{"formula": "SnAu₃P₇", "sg": "P2₁/m", "xc": "DFT (r2SCAN)", "bulk elastic modulus [GPa]": 94}
{"formula": "Mg3CrHf2N6", "sg": "C2/m", "xc": "DFT (r2SCAN)", "volume scaling exponent of the magnetic moment": 1.11, "bulk modulus B [GPa]": 197}